Q: What does r2SCAN give for V12Rh3Ir [#47]?
A: The ħω_p (intraband, unscreened) is 3.73 eV, the minimum principal-axis bare plasma energy ħω_p,min is 3.65 eV, the energy of the lowest-lying plasmon is 10.86 eV, the plasmonic FOM (−Re ε/Im ε) at 633 nm is 0.29, the solar energy absorption of an opaque layer is 33 % and the T_vis of a 10 nm film is 12 %.

Task: estimate the r2SCAN result for Sc3PdO [I4/mcm].
Answer: ħω_p (intraband, unscreened) 2.98 eV, energy of the lowest-lying plasmon 12.94 eV, solar energy absorption of an opaque layer 54 %, T_vis of a 10 nm film 38 %, hyperbolic spectral bandwidth Δ(ħω) 0.00 eV and mean imaginary dielectric constant ε₂ due to interband transitions at wavelengths of 800 to 2500 nm 18

Task: estimate the r2SCAN result for Sr2PtSi3 [#191].
Answer: ħω_p (intraband, unscreened) 3.14 eV, minimum principal-axis bare plasma energy ħω_p,min 2.54 eV, energy of the lowest-lying plasmon 13.52 eV, solar energy absorption of an opaque layer 56 %, T_vis of a 10 nm film 42 % and hyperbolic spectral bandwidth Δ(ħω) 0.00 eV

Q: What does r2SCAN give for ScNi4Sb [#216]?
A: The ħω_p (intraband, unscreened) is 1.62 eV, the minimum principal-axis bare plasma energy ħω_p,min is 1.57 eV, the solar energy absorption of an opaque layer is 39 %, the T_vis of a 10 nm film is 12 % and the mean imaginary dielectric constant ε₂ due to interband transitions at wavelengths of 800 to 2500 nm is 41.

Task: estimate the r2SCAN result for Ag2Al13 [P-1].
Answer: ħω_p (intraband, unscreened) 8.39 eV, minimum principal-axis bare plasma energy ħω_p,min 7.62 eV, energy of the lowest-lying plasmon 15.57 eV, plasmonic FOM (−Re ε/Im ε) at 633 nm 1.2, solar energy absorption of an opaque layer 13 % and T_vis of a 10 nm film 9 %

Q: What does r²SCAN+rVV10 give for In3Sb [#47]?
A: The ħω_p (intraband, unscreened) is 7.77 eV, the minimum principal-axis bare plasma energy ħω_p,min is 6.60 eV, the energy of the lowest-lying plasmon is 11.89 eV, the plasmonic FOM (−Re ε/Im ε) at 633 nm is 1.4, the solar energy absorption of an opaque layer is 17 % and the T_vis of a 10 nm film is 11 %.

Task: estimate the r²SCAN+rVV10 result for Cs2OsP2 [#72].
Answer: ħω_p (intraband, unscreened) 2.19 eV, minimum principal-axis bare plasma energy ħω_p,min 0.68 eV, energy of the lowest-lying plasmon 5.49 eV, solar energy absorption of an opaque layer 73 %, T_vis of a 10 nm film 67 % and hyperbolic spectral bandwidth Δ(ħω) 0.62 eV

Task: estimate the r2SCAN result for Sc8AsTe4Se3 [R-3m].
Answer: ħω_p (intraband, unscreened) 2.85 eV, minimum principal-axis bare plasma energy ħω_p,min 1.98 eV, energy of the lowest-lying plasmon 17.36 eV, solar energy absorption of an opaque layer 55 %, T_vis of a 10 nm film 58 % and hyperbolic spectral bandwidth Δ(ħω) 0.59 eV

Task: estimate the r2SCAN result for InZrS2 [#160].
Answer: ħω_p (intraband, unscreened) 3.68 eV, minimum principal-axis bare plasma energy ħω_p,min 1.68 eV, energy of the lowest-lying plasmon 1.89 eV, width of the transparent window on the high-energy side of the plasmon 0.00 eV, solar energy absorption of an opaque layer 55 % and T_vis of a 10 nm film 64 %

Q: What does r2SCAN give for Y5MgAl3 [P63/mcm]?
A: The ħω_p (intraband, unscreened) is 2.13 eV, the minimum principal-axis bare plasma energy ħω_p,min is 1.81 eV, the energy of the lowest-lying plasmon is 12.94 eV, the plasmonic FOM (−Re ε/Im ε) at 633 nm is 0.11, the solar energy absorption of an opaque layer is 45 % and the T_vis of a 10 nm film is 34 %.

Task: estimate the r2SCAN result for Ti3V3N [#227].
Answer: ħω_p (intraband, unscreened) 2.00 eV, energy of the lowest-lying plasmon 12.15 eV, solar energy absorption of an opaque layer 38 %, T_vis of a 10 nm film 16 % and mean imaginary dielectric constant ε₂ due to interband transitions at wavelengths of 800 to 2500 nm 53

Q: What does r2SCAN give for ZnPtRh2O6 [Cmmm]?
A: The ħω_p (intraband, unscreened) is 2.14 eV, the minimum principal-axis bare plasma energy ħω_p,min is 1.27 eV, the solar energy absorption of an opaque layer is 68 %, the T_vis of a 10 nm film is 59 %, the hyperbolic spectral bandwidth Δ(ħω) is 0.00 eV and the mean imaginary dielectric constant ε₂ due to interband transitions at wavelengths of 800 to 2500 nm is 11.

Task: estimate the r2SCAN result for Ti2Ru5GeB2 [#127].
Answer: ħω_p (intraband, unscreened) 3.35 eV, minimum principal-axis bare plasma energy ħω_p,min 2.06 eV, solar energy absorption of an opaque layer 47 %, T_vis of a 10 nm film 15 %, hyperbolic spectral bandwidth Δ(ħω) 0.00 eV and mean imaginary dielectric constant ε₂ due to interband transitions at wavelengths of 800 to 2500 nm 19

Task: estimate the r2SCAN result for Sc5Mg4Au [P4/mmm].
Answer: ħω_p (intraband, unscreened) 3.54 eV, minimum principal-axis bare plasma energy ħω_p,min 3.12 eV, energy of the lowest-lying plasmon 11.99 eV, plasmonic FOM (−Re ε/Im ε) at 633 nm 0.20, solar energy absorption of an opaque layer 43 % and T_vis of a 10 nm film 31 %

Task: estimate the r2SCAN result for EuIn [#123].
Answer: ħω_p (intraband, unscreened) 4.23 eV, energy of the lowest-lying plasmon 10.53 eV, solar energy absorption of an opaque layer 41 %, T_vis of a 10 nm film 21 % and mean imaginary dielectric constant ε₂ due to interband transitions at wavelengths of 800 to 2500 nm 25

Q: What does r2SCAN give for Mg3NiRu2Sn3 [#189]?
A: The ħω_p (intraband, unscreened) is 3.39 eV, the minimum principal-axis bare plasma energy ħω_p,min is 2.92 eV, the energy of the lowest-lying plasmon is 16.71 eV, the solar energy absorption of an opaque layer is 47 %, the T_vis of a 10 nm film is 36 % and the hyperbolic spectral bandwidth Δ(ħω) is 0.00 eV.

Task: estimate the r2SCAN result for Hf2Zr2C3 [#12].
Answer: ħω_p (intraband, unscreened) 3.83 eV, minimum principal-axis bare plasma energy ħω_p,min 2.57 eV, energy of the lowest-lying plasmon 16.59 eV, solar energy absorption of an opaque layer 53 %, T_vis of a 10 nm film 33 % and hyperbolic spectral bandwidth Δ(ħω) 0.00 eV

Task: estimate the r2SCAN result for ErCuSb2 [P4/nmm].
Answer: ħω_p (intraband, unscreened) 5.09 eV, minimum principal-axis bare plasma energy ħω_p,min 2.40 eV, energy of the lowest-lying plasmon 15.49 eV, solar energy absorption of an opaque layer 45 %, T_vis of a 10 nm film 26 % and hyperbolic spectral bandwidth Δ(ħω) 0.00 eV

Q: What does r2SCAN give for La2Ni4CuP3 [#115]?
A: The ħω_p (intraband, unscreened) is 3.20 eV, the minimum principal-axis bare plasma energy ħω_p,min is 1.75 eV, the energy of the lowest-lying plasmon is 15.35 eV, the solar energy absorption of an opaque layer is 49 %, the T_vis of a 10 nm film is 31 % and the hyperbolic spectral bandwidth Δ(ħω) is 0.00 eV.

Task: estimate the r2SCAN result for NdPdAs [#194].
Answer: ħω_p (intraband, unscreened) 1.99 eV, minimum principal-axis bare plasma energy ħω_p,min 1.27 eV, energy of the lowest-lying plasmon 13.66 eV, solar energy absorption of an opaque layer 53 %, T_vis of a 10 nm film 28 % and hyperbolic spectral bandwidth Δ(ħω) 0.00 eV

Task: estimate the r2SCAN result for MgZr5Rh6 [#71].
Answer: ħω_p (intraband, unscreened) 3.98 eV, minimum principal-axis bare plasma energy ħω_p,min 3.21 eV, energy of the lowest-lying plasmon 12.40 eV, solar energy absorption of an opaque layer 43 %, T_vis of a 10 nm film 37 % and hyperbolic spectral bandwidth Δ(ħω) 0.00 eV

Q: What does r2SCAN give for Ca3Ge5 [Cmcm]?
A: The ħω_p (intraband, unscreened) is 3.11 eV, the minimum principal-axis bare plasma energy ħω_p,min is 2.65 eV, the energy of the lowest-lying plasmon is 14.28 eV, the solar energy absorption of an opaque layer is 48 %, the T_vis of a 10 nm film is 22 % and the hyperbolic spectral bandwidth Δ(ħω) is 0.00 eV.

Task: estimate the r2SCAN result for Heusler Pd2ZrIn.
Answer: ħω_p (intraband, unscreened) 4.37 eV, energy of the lowest-lying plasmon 12.41 eV, solar energy absorption of an opaque layer 46 %, T_vis of a 10 nm film 37 % and mean imaginary dielectric constant ε₂ due to interband transitions at wavelengths of 800 to 2500 nm 31

Q: What does r2SCAN give for Cu3As (tricopper arsenide) [#59]?
A: The ħω_p (intraband, unscreened) is 3.64 eV, the minimum principal-axis bare plasma energy ħω_p,min is 3.23 eV, the energy of the lowest-lying plasmon is 17.12 eV, the plasmonic FOM (−Re ε/Im ε) at 633 nm is 0.02, the solar energy absorption of an opaque layer is 39 % and the T_vis of a 10 nm film is 15 %.

Q: What does r2SCAN give for Pd6Cu2Si [#136]?
A: The ħω_p (intraband, unscreened) is 4.39 eV, the minimum principal-axis bare plasma energy ħω_p,min is 3.92 eV, the plasmonic FOM (−Re ε/Im ε) at 633 nm is 0.45, the solar energy absorption of an opaque layer is 34 %, the T_vis of a 10 nm film is 26 % and the hyperbolic spectral bandwidth Δ(ħω) is 0.00 eV.

Task: estimate the r2SCAN result for Ti5InSb2 [#140].
Answer: ħω_p (intraband, unscreened) 2.09 eV, minimum principal-axis bare plasma energy ħω_p,min 1.32 eV, energy of the lowest-lying plasmon 17.00 eV, solar energy absorption of an opaque layer 47 %, T_vis of a 10 nm film 31 % and hyperbolic spectral bandwidth Δ(ħω) 0.00 eV

Task: estimate the r2SCAN result for YSc2Rh3 [#123].
Answer: ħω_p (intraband, unscreened) 4.75 eV, minimum principal-axis bare plasma energy ħω_p,min 4.59 eV, energy of the lowest-lying plasmon 10.94 eV, plasmonic FOM (−Re ε/Im ε) at 633 nm 0.40, solar energy absorption of an opaque layer 41 % and T_vis of a 10 nm film 44 %

Task: estimate the r2SCAN result for Ba3Ir2O7 [I4/mmm].
Answer: ħω_p (intraband, unscreened) 2.68 eV, minimum principal-axis bare plasma energy ħω_p,min 0.18 eV, energy of the lowest-lying plasmon 1.35 eV, width of the transparent window on the high-energy side of the plasmon 0.79 eV, solar energy absorption of an opaque layer 72 % and T_vis of a 10 nm film 81 %

Task: estimate the r2SCAN result for Li4Hg3Bi [I4/mmm].
Answer: ħω_p (intraband, unscreened) 5.16 eV, minimum principal-axis bare plasma energy ħω_p,min 2.60 eV, energy of the lowest-lying plasmon 9.94 eV, plasmonic FOM (−Re ε/Im ε) at 633 nm 0.82, solar energy absorption of an opaque layer 28 % and T_vis of a 10 nm film 19 %

Task: estimate the r2SCAN result for Sr4Pt4Si [P42/n].
Answer: ħω_p (intraband, unscreened) 2.61 eV, minimum principal-axis bare plasma energy ħω_p,min 2.52 eV, plasmonic FOM (−Re ε/Im ε) at 633 nm 0.19, solar energy absorption of an opaque layer 46 %, T_vis of a 10 nm film 38 % and hyperbolic spectral bandwidth Δ(ħω) 0.00 eV

Q: What does r2SCAN give for Pt4CuSn [#12]?
A: The ħω_p (intraband, unscreened) is 5.93 eV, the minimum principal-axis bare plasma energy ħω_p,min is 5.75 eV, the plasmonic FOM (−Re ε/Im ε) at 633 nm is 0.51, the solar energy absorption of an opaque layer is 34 %, the T_vis of a 10 nm film is 29 % and the hyperbolic spectral bandwidth Δ(ħω) is 0.00 eV.

Task: estimate the r2SCAN result for Ca4Tl3Sn [#123].
Answer: ħω_p (intraband, unscreened) 6.07 eV, minimum principal-axis bare plasma energy ħω_p,min 5.69 eV, energy of the lowest-lying plasmon 10.75 eV, plasmonic FOM (−Re ε/Im ε) at 633 nm 1.8, solar energy absorption of an opaque layer 26 % and T_vis of a 10 nm film 50 %